Computed values

SrLaCu2O6 (space group Fm-3m), wavelength: 633, thickness: 10 | r²SCAN | redness a*: 0.00 | yellowness b*: -1 | chroma C*: 1 | share of sunlight that a flat surface absorbs: 39 % | transmittance of daylight through a film 10 nm thick: 50 % | width of the hyperbolic range of photon energy: 0.00 eV
Ba5Tl2In3Pb (space group P-6m2) | r²SCAN | density: 6.77 g/cm³ | cohesive energy: 2.82 eV/atom | states at Fermi level: 0.333 per eV per atom
NbBeH (space group Cmcm, No. 63) | r²SCAN | volume: 9 Å³/atom
Li2Cd2In (space group R-3m, No. 166) | r2SCAN, from the optical spectrum | plasma energy of the free electrons: 6.15 eV
ordered Mg0.5Zn0.5Ni (space group I4/mmm, No. 139) | r²SCAN | formation energy: -0.2 eV/atom
Pt2AlTaO8 (space group Imm2) | a learned potential, quasi-harmonic to first order, on a structure that the potential relaxed and DFT didn't | mean linear thermal expansion at 300 K by a learned potential: 2.9 10⁻⁶/K | mean linear thermal expansion from 300 to 1000 K by a learned potential: 4.3 10⁻⁶/K | mean Grüneisen parameter at 300 K by a learned potential: 0.78 | thermal pressure coefficient at 300 K by a learned potential: 2.14 MPa/K | thermal expansion along a at 300 K by a learned potential: 2.0 10⁻⁶/K | thermal expansion along b at 300 K by a learned potential: 4.0 10⁻⁶/K
MgAgAlSb2 (space group P-4m2, No. 115) | HSE06 | theoretical band gap: 0.0 eV
HgAlF4 (space group P-1, No. 2) | r2SCAN+D4 | volume: 14 Å³/atom
SrPt2Zn3 (space group P6/mmm, No. 191) | phonons alone in PBEsol, at 300 K | mean free path of electrons at 300 K: 10.5 nm
Rb2Mg2HF5 (space group P4/mmm) | r²SCAN | net magnetic moment: 0.0 μB/atom
Cs4ThO4 (space group C2/m, No. 12) | r²SCAN | theoretical least direct gap: 2.42 eV
LiMgIrAl (space group F-43m, No. 216) | GGA-PBEsol | resistivity at 300 K of a square wire 8 nm wide: 19.5 μΩ cm